Computed values

When BaMn2O4(O2)2 (No. 70) is calculated with HSE06, the computed Eg (direct) is 2.29 eV. When Cs2BaSrBr6 (P21/c) is calculated with HSE06, the computed Eg (direct) is 5.87 eV, the computed band-gap energy (incl. SOC) is 5.70 eV and the computed smallest direct gap including spin–orbit coupling (SOC) is 5.70 eV. When NaLi2SiF8 (No. 10) is calculated with HSE06, the computed Eg (direct) is 3.98 eV. We ran r²SCAN+rVV10 on Cs2PtBr2Cl4 (No. 139) and found that its computed Eg (direct) is 1.76 eV and its computed band-gap energy (incl. SOC) is 1.56 eV.